Simulation summary

Calculations on BN (P63/mmc, no. 194) (+3.6% biaxial strain in the (0001) plane) with DFT (PBEsol) yield an electron effective mass m* of 0.54 mₑ. Calculations on AlB7N8 (Cmm2, no. 35) with GFN1-xTB (tight binding) (remark: doubtful) yield an electron effective mass m* of 1.20 mₑ. Calculations on cubic CaTiO3 (Pm-3m) (at 6 GPa) with DFT (PBEsol) yield an electron effective mass m* of 0.51 mₑ. Calculations on Mg2Cd3STe4 (Cm, no. 8) (-2.4% uniaxial strain along [010]) with DFT (PBE) yield an electron effective mass m* of 0.12 mₑ.